Computed values

We ran r²SCAN+rVV10 on the reaction [C4H10O2Si]H* + RuO4 → [C4H10O2Si]ORuO2(OH)* at a full inhibitor layer of butyltrihydroxysilane (bound by Si(nBu)(OH)3 + H* → SiC4H11O2* + H2O; 2.8 per nm²) on amorphous SiO2 with 4.1 OH per nm² (1.45 nm² cell) (remark: not checked against measurements; one patch of a glass that a learned potential made; the slab has a lower form) and found that its transition-state energy referenced to the reactants at infinite separation is 0.70 eV, its E_a from the adsorbed state is 1.18 eV and its energy of the adsorbed products relative to the separated reactants is -0.85 eV. When the reaction [C4H9O3P]H* + Ru(EtCp)2 → [C4H9O3P]Ru(EtCp)* + EtCpH (Ru(EtCp)2 = bis(ethylcyclopentadienyl)ruthenium) at a full inhibitor layer of butylphosphonic acid (bound by BuPO3H2 + OH* → PC4H10O3* + H2O; 3.3 per nm²), less one molecule per cell, on amorphous HfO2 with 6.7 OH per nm² (1.19 nm² cell) is calculated with r²SCAN+rVV10 (remark: not checked against measurements; from a constrained structure, not a true saddle; one patch of a glass that a learned potential made), the transition-state energy referenced to the reactants at infinite separation is 1.48 eV and the E_a from the adsorbed state is 2.78 eV. When the reaction N-H* + Mo(C6H6)2 → N-Mo(C6H6)(C6H6·H)* on a-Si3N4 slab terminated by NH2 (4.3 nm⁻²) and NH (4.3 nm⁻²) (1.16 nm² cell) is calculated with r²SCAN+rVV10 (remark: this method missed its lab check on barriers; a lower path may exist; a structure isn't fully relaxed; an approximate top, which may be no true saddle; its edge-sharing tetrahedra may be unusually reactive; one patch of a glass that a learned potential made; the slab has a lower form), the transition-state energy referenced to the reactants at infinite separation is 0.99 eV. We ran r²SCAN+rVV10 on the reaction PH3(g) → PH2* + H* (dissociative adsorption) at the two atoms of one dimer (bare Ge and bare Ge) on clean 2×1 surface of pseudomorphic Si0.5Ge0.5(001) with the Si in-plane lattice parameter (in-plane strain −2.0%) (2.36 nm² cell) (remark: this method missed its lab check on barriers; one random arrangement of the alloy) and found that its apparent barrier referenced to separated reactants is -0.13 eV and its reverse barrier is 1.42 eV. We ran rev-vdW-DF2 on r²SCAN+rVV10 geometries on the reaction Si-CH3 + H2O → Si-OH + CH4 of one molecule with one Si-CH3 bond in OSG network (SiCOH) of composition Si27C18O45H54 with 1.5 silicon atoms per CH3 group (at one 1.83 Å bond picked for a low transition state, with the attacked Si bonded to 3 O and 1 C, and the leaving C to 3 H and 1 Si at angles of 110°, 111° and 113° to the bond) (remark: barely checked against measurements; the glass is a bond-switching model; probably about 0.2 eV too low, to judge by coupled cluster on molecules) and found that its TS energy (relative to the isolated molecule and bare glass) is 1.59 eV and its activation energy relative to the molecule's lowest-energy state next to the bond is 1.93 eV. We ran optB88-vdW//r²SCAN+rVV10 on the reaction [C4H9S]* + Mo(CO)6 → [C4H9S]Mo(CO)5* + CO at a full inhibitor layer of butanethiol (bound by BuSH → C4H9S* + ½ H2; 5.9 per nm²), less one molecule per cell, on clean (110) facet of Mo (1.54 nm² cell) (remark: not checked against measurements; from a constrained structure, not a true saddle) and found that its transition-state energy referenced to the reactants at infinite separation is 2.09 eV and its E_a from the adsorbed state is 2.58 eV. We ran r²SCAN+rVV10 on the reaction [C5H4N]* + Ru(dmbd)(CO)3 → [C5H4N]Ru(dmbd)(CO)2* + CO (Ru(dmbd)(CO)3 = tricarbonyl(2,3-dimethylbutadiene)ruthenium) at a full inhibitor layer of pyridine (bound by pyridine → C5H4N* + ½ H2; 4.7 per nm²), less one molecule per cell, on clean (111) facet of Cu (1.48 nm² cell) (remark: not checked against measurements; from a constrained structure, not a true saddle) and found that its transition-state energy referenced to the reactants at infinite separation is 3.03 eV and its E_a from the adsorbed state is 3.95 eV. We ran r²SCAN+rVV10 on the reaction Ru(dmbd)(CO)3 → Ru(dmbd)(CO)2* + CO* (Ru(dmbd)(CO)3 = tricarbonyl(2,3-dimethylbutadiene)ruthenium) at a full inhibitor layer of acetic acid (bound by AcOH → C2H3O2* + ½ H2; 5.6 per nm²) on bare (100) face of TiN (1.78 nm² cell) (remark: not checked against measurements; from a constrained structure, not a true saddle) and found that its transition-state energy referenced to the reactants at infinite separation is 2.86 eV and its ΔE‡ shift of the TS level by the inhibitor (inhibited − uninhibited, best site on each) is 3.85 eV. We ran optB88-vdW//r²SCAN+rVV10 on the reaction Ru(tmm)(CO)3 → C7H5O3Ru* + H* (by C-H scission; Ru(tmm)(CO)3 = tricarbonyl(trimethylenemethane)ruthenium) at a full inhibitor layer of butylphosphonic acid (bound by BuPO3H2 → PC4H10O3* + ½ H2; 5.4 per nm²), less one molecule per cell, on clean (110) facet of W (1.48 nm² cell) (remark: not checked against measurements; an unconfirmed saddle; the reference layer relaxed to a lower form) and found that its transition-state energy referenced to the reactants at infinite separation is 1.52 eV, its E_a from the adsorbed state is 2.11 eV and its ΔE‡ shift of the TS level by the inhibitor (inhibited − uninhibited, best site on each) is 6.10 eV. We ran r²SCAN+rVV10 on the reaction Si-O + NH3 → Si-NH2 + H-O of one molecule with one Si-O bond in MgSiO3 in the amorphous state (mean over 3 typical bonds) (remark: barely checked against measurements; a learned potential made the glass; probably about 0.2 eV too low, to judge by coupled cluster on molecules; the search is unsure in glasses with a metal; at some sites the attacked bond doesn't fully break) and found that its TS energy (relative to the isolated molecule and bare glass) is 2.57 eV. When the reaction [C4H9O3P]H* + Hf(NMe2)4 → [C4H9O3P]Hf(NMe2)3* + HNMe2 (Hf(NMe2)4 = tetrakis(dimethylamido)hafnium) at a full inhibitor layer of butylphosphonic acid (bound by BuPO3H2 + OH* → PC4H10O3* + H2O; 5.4 per nm²) on amorphous Al2O3 with 7.2 OH per nm² (1.11 nm² cell) is calculated with HSE06-D3(BJ)//r²SCAN+rVV10 (remark: not checked against measurements; one patch of a glass that a learned potential made; the reference layer relaxed to a lower form; the slab has a lower form; the top may be a constrained point on the way into the layer), the transition-state energy referenced to the reactants at infinite separation is 0.40 eV. When the reaction P=O + NH3 → P(NH2)-OH of one molecule with one P=O bond in PSG with a cation fraction P/(P + Si) of 1/9 (model Si32P4O74) (at one 1.46 Å bond picked as typical, with the attacked P bonded to O at 1.46, O at 1.55, O at 1.57 and O at 1.58 Å, and the double bond's O to 1 P) is calculated with rev-vdW-DF2 on r²SCAN+rVV10 geometries (remark: barely checked against measurements; the glass is a bond-switching model; probably about 0.2 eV too low, to judge by coupled cluster on molecules), the TS energy (relative to the isolated molecule and bare glass) is 1.39 eV. When the reaction HfCl4 → HfCl3* + Cl* at a full inhibitor layer of HCOOH (bound by HCOOH → CHO2* + ½ H2; 7.6 per nm²), less one molecule per cell, on clean (0001) facet of Ru (1.57 nm² cell) is calculated with r²SCAN+rVV10 (remark: not checked against measurements; a lower path may exist; from a constrained structure, not a true saddle; the inhibitors move aside, over an unknown barrier; the top may be a constrained point on the way into the layer), the transition-state energy referenced to the reactants at infinite separation is -0.10 eV and the ΔE‡ shift of the TS level by the inhibitor (inhibited − uninhibited, best site on each) is 2.72 eV. We ran HSE06-D3(BJ)//r²SCAN+rVV10 on the reaction O-H* + MoCl5 → O-MoCl4* + HCl at a full inhibitor layer of acetic acid (bound by AcOH + OH* → C2H3O2* + H2O; 4.5 per nm²), less one molecule per cell, on hydroxylated ZrO2(-111) in the monoclinic phase, with 4.5 bridging OH/nm² (1.33 nm² cell) (remark: not checked against measurements; an unconfirmed saddle) and found that its transition-state energy referenced to the reactants at infinite separation is -0.71 eV, its E_a from the adsorbed state is 0.49 eV and its ΔE‡ shift of the TS level by the inhibitor (inhibited − uninhibited, best site on each) is 1.73 eV. We ran optB88-vdW//r²SCAN+rVV10 on the reaction Ru(EtCp)* + H2 → RuH(EtCp)* + H* (with that H on an atom that held the fragment) on surface product of Ru(CpEt)2 + O-H* → O-Ru(CpEt)* + HCpEt on a-Ta2O5 with 4.7 OH sites per square nanometer (1.27 nm² cell) (remark: not checked against measurements; one patch of a glass that a learned potential made; the slab has a lower form) and found that its transition-state energy referenced to the reactants at infinite separation is 0.84 eV and its energy of the adsorbed products relative to the separated reactants is 0.31 eV. We ran PBE0-D3(BJ) on r²SCAN+rVV10 geometries on the reaction Si-O + HF → Si-F + H-O of one molecule with one Si-O bond in BPSG with an atomic ratio B:P:Si = 3:2:14 (modeled as Si28B6P4O75) (mean over 3 typical bonds) (remark: barely checked against measurements; the glass is a bond-switching model; probably about 0.2 eV too low, to judge by coupled cluster on molecules) and found that its TS energy (relative to the isolated molecule and bare glass) is 1.07 eV and its activation energy relative to the molecule's lowest-energy state next to the bond is 1.31 eV.